Within r²SCAN+rVV10, the etch step CF3I(g) → CF2 (near the surface, with no covalent bond to it) + F (on 1 Si) + I (on 1 C and 1 Si) (CF3I breaking its C-I bond) on clean (11-20) surface of 4H-SiC (A = 1.07 nm² per surface cell) is found to have a zero-point correction to the activation barrier (from the adsorbed state) of -0.04 eV, a zero-point correction to the transition-state energy (relative to the separated reactants) of -0.03 eV, a zero-point correction to the adsorption energy before reaction of 0.01 eV and a zero-point correction to the reaction energy (from the separated reactants to the product) of -0.07 eV.
The reaction S-S + H2 → S-H + H-S of one molecule with one S-S bond in GeS<sub>2</sub> glass (at one 2.05 Å bond picked for a low transition state and as typical, with the attacked S bonded to 1 S and 1 Ge, and the leaving S to 1 S and 1 Ge at an angle of 100° to the bond) was studied in r²SCAN+rVV10 (remark: barely checked against measurements; a learned potential made the glass; other bonds change too; probably about 0.2 eV too low, to judge by coupled cluster on molecules; includes a lasting rearrangement of the glass), where its transition-state energy (relative to the free gas and the empty glass) equals 2.11 eV.